LDA gives NbCu₃ in I4/mmm, no. 139 (at the lattice parameters of NbAl₃) a calculated E_gap of 0.0 eV.

PBEsol predicts that NbRuC in P3m1 has a calculated E_gap of 0.0 eV.

r2SCAN gives LaZrCu₂Ga₂ in P6̄m2, no. 187 a calculated E_gap of 0.0 eV.

GLLB-SC gives Ga4NAs2Sb in I-42m a calculated E_gap of 0.6 eV.

rev-vdW-DF2 gives LiCaBr₃ in R3c, no. 161 a calculated E_gap of 4.5 eV.

r2SCAN predicts that ZnGa₃N₄ in P4̄3m, no. 215 has a calculated E_gap of 0.0 eV.

r2SCAN gives In₂Ga₃NAs₄ in R3m, no. 160 ((0001) biaxial strain, ε = +3%) a calculated E_gap of 0.0 eV.

HSEsol predicts that AlSb in P6₃/mmc, no. 194 ((0001) biaxial strain, ε = +2%) has a calculated E_gap of 0.0 eV. Measurements on unstrained AlSb (cubic, F-43m) find a band gap of 1.62 eV (298 K).

OFR2 predicts that Hg₂B in P3̄m1, no. 164 has a calculated E_gap of 0.0 eV.

TASK gives NaCdIrH6 in F-43m (on the lattice of NaMgIrH6) a calculated E_gap of 4.6 eV.

TM predicts that Au₂RuBr₆ in R3̄, no. 148 has a calculated E_gap of 0.0 eV.

PBEsol gives In2AlP2As in P3m1 a calculated E_gap of 0.9 eV.